DFT results

When cleavage through a sheet of Si on Co sites in the (111) plane of CoSi2 (Fm-3m) (fluorite-type structure, 2.05 Si per nm² or 1 per 4 primitive cells of the plane, neutral cell, cut between atomic planes 1.53 Å apart, with Si outermost on both sides) is calculated with r2SCAN (remark: not checked against measurements), the change in rigid work of separation per Si atom relative to the pure crystal is -0.67 eV, the σ$_{max}$ of the rigid traction–separation curve is 29.8 GPa and the change in peak cohesive stress (σ$_{max}$ − σ$_{max}$,pure)/σ$_{max}$,pure is -2.9 %.
When cleavage through a sheet of Si on N sites in the (10-10) plane of AlN (P63mc) (wurtzite structure, 1.62 Si per nm² or 1 per 4 primitive cells of the plane, neutral cell, cut between atomic planes 1.79 Å apart, with Al and N outermost on both sides) is calculated with r2SCAN (remark: not checked against measurements), the change in rigid work of separation per Si atom relative to the pure crystal is -3.23 eV, the σ$_{max}$ of the rigid traction–separation curve is 39.8 GPa and the change in peak cohesive stress (σ$_{max}$ − σ$_{max}$,pure)/σ$_{max}$,pure is -10.6 %.